We ran HSE06-D3(BJ)//r2SCAN+rVV10 on the reaction PH3(g) + H* → PH2* + H2(g) (exchange with a surface group; the two bonds swap partners) at a surface Ge atom next to Si on H-covered Si(001)-2×1 (2.36 nm² cell) (remark: not checked against measurements) and found that its adsorption energy before reaction (negative if bound) is -0.31 eV, its E(separated products) − E(separated reactants) is -0.38 eV, its E_rxn with the gaseous product still adsorbed, relative to the separated reactants is -0.43 eV and its energy needed to release the adsorbed product into the gas phase is 0.05 eV. When a C atom (in C9H21HfO3; bonded to 3 H and C; one of 6 alike) of the adsorbed product of the step O-H* + Hf(OiPr)4 → O-Hf(OiPr)3* + iPrOH on (101) surface of α-cristobalite SiO₂ with a single-silanol density of 4.9 nm⁻² (surface coverage 0.61 nm⁻²) is calculated with PBEsol ΔSCF on r2SCAN+rVV10 geometries (remark: its lab check passed, but had no case like this; the product may have lower forms), the C 1s core-level binding energy (CLBE, from the surface's pre-adsorption vacuum level, aligned to one measured peak) is 290.24 eV.